| formula | space group | functional | result |
|---|---|---|---|
| tetragonal CrHfN2 | I4_1/amd | r²SCAN | magnitude of m_s(Cr) with SOC 2.63 μB; net spin moment with SOC 2.90 μB per formula unit |
| NaPbCrF6 | P-31c | r2SCAN+U | magnitude of m_s(Cr) with SOC 2.41 μB; net spin moment with SOC 3.00 μB per formula unit |
| Ba12MgAu5 | Immm | r²SCAN | magnitude of m_s(Mg) with SOC 0.23 μB; net spin moment with SOC 1.49 μB per formula unit |
| orthorhombic SrCuCmS3 | Cmcm | r²SCAN | magnitude of the Cm spin magnetic moment with spin-orbit coupling 6.49 μB |